Calculated properties

At the DFT (PBEsol) level, ordered Rb0.5Li0.5Au in P4/mmm, no. 123 shows a volume of 21.7 Å³ per atom.
According to DFT (PBEsol), low quartz (SiO2) has an energy relative to the Pccn structure of -9.23 meV/atom.